Within PBEsol ΔSCF on r²SCAN+rVV10 geometries, an F atom (in C5H3F6O2; bonded to C; one of 6 alike) of reacted hexafluoroacetylacetone (enol) (turned into C5H3F6O2 (with H from the slab, on Si)) on Si(100)-(2×1), with one H on each dimer atom (coverage 0.85 per nm²) (remark: not checked against measurements; other products may be lower) is found to have a F 1s binding energy shift relative to F bonded to C in gas-phase hexafluoroacetylacetone (1.34 Å from its heavy neighbor) of -1.86 eV.
Within HSE06 ΔSCF on r²SCAN+rVV10 geometries, an F atom (bonded to Si of the surface) of reacted XeF2 (split into Xe (with no bond to the surface), CH3F (with CH3 from the slab, with no bond to the surface) and F (on Si)) on SiO2 (amorphous, Si-CH3 coverage 4.1 nm⁻²) (surface concentration Γ = 0.69 nm⁻²) (remark: not checked against measurements; one small patch, and a learned potential made the glass; other products may be lower) is found to have a F 1s BE shift (reference: F attached to Xe in XeF2 vapor) of 0.31 eV.
Within PBEsol ΔSCF on r²SCAN+rVV10 geometries, an F atom (bonded to C, and to Hf of the surface) of intact adsorbed hexafluorobutadiene on monoclinic HfO2(-111) hydroxylated to 2.3 bridged and 2.3 terminal OH groups/nm² (surface concentration Γ = 0.76 nm⁻²) (remark: not checked against measurements; a bond of the surface opens) is found to have a F 1s core-level shift relative to F bonded to C in gas-phase C4F6 (heavy-atom neighbor at 1.31 Å) of -1.33 eV.
Within r²SCAN ΔSCF on r²SCAN+rVV10 geometries, an F atom (bonded to B; accepting an H bond from O; one of 3 alike) of intact adsorbed BF3 on amorphous Al2O3 with 7.2 OH groups/nm² (surface concentration Γ = 0.90 nm⁻²) (remark: not checked against measurements; one small patch, and a learned potential made the glass; the surface is metastable, as it has a lower form; a bond of the surface opens) is found to have a F 1s BE shift (reference: F attached to B in BF3 vapor) of -3.46 eV, a F 1s XPS shift due to initial-state effects, relative to B-bound F in BF3 vapor of -2.01 eV and a final-state contribution to the F 1s core-level shift relative to F bonded to B in gas-phase BF3 of -1.45 eV.
Within PBEsol ΔSCF on r²SCAN+rVV10 geometries, an F atom (bonded to Ru of the surface; F-surface Ru 2.01 Å) of reacted ClF3 (split into ClF2 (on Ru) and F (on Ru)) on Ru(0001) with 1 ML of H in fcc sites (surface concentration Γ = 0.99 nm⁻²) (remark: not checked against measurements; other products may be lower) is found to have a F 1s BE shift (adsorbate-free surface's work function added, ref. average of the inequivalent Cl-bonded F atoms in ClF3 gas) of -6.00 eV.